Simulation summary

Formula; Space group; System; Method; Result
Pb6SeS2Te3; #157; -; DFT (LDA); effective mass of electrons 0.47 m0
ZrSiTe; #129; uniaxial [110] strain of -2%; PET-OMAD-S+D3(BJ) (machine-learned potential); lowest q = 0 optical phonon frequency ν_opt (minus sign if imaginary) 97.11 cm^-1